First-principles data

Compound, Symmetry, Theory, Result, observed
Hg2 Se1 Te1, Pmc2_1, DFT-PBEsol, mass per unit volume 7.981 g/cc; a-axis length 4.474 Å; cell parameter along the b axis 7.718 Å; cell length c 7.324 Å; average distance from the Hg site to its 4 nearest neighbors 2.740 Å, -
Al6 Ga2 Gd1 La1, Amm2, DFT-PBEsol, mass per unit volume 5.028 g/cc; nearest-neighbor distance averaged over all atoms 2.672 Å; a-axis length 5.931 Å; cell parameter along the b axis 5.947 Å; cell length c 11.19 Å; mean La–neighbor distance (16 nearest neighbors) 3.357 Å, -
SeO2, P212121, DFT-r2SCAN, mass per unit volume 4.110 g/cc; nearest-neighbor distance averaged over all atoms 1.684 Å; a-axis length 4.330 Å; cell length c 8.056 Å, "SeO2 (selenolite, tetragonal, P42/mbc): density 4.161 g/cm³ (299 K, X-ray diffraction)"
Ge1 Si3 V2, Amm2, DFT-r2SCAN, mass per unit volume 5.498 g/cc; nearest-neighbor distance averaged over all atoms 2.559 Å; a-axis length 4.461 Å; cell parameter along the b axis 4.467 Å; cell length c 7.843 Å; average distance from the V site to its 10 nearest neighbors 2.588 Å, -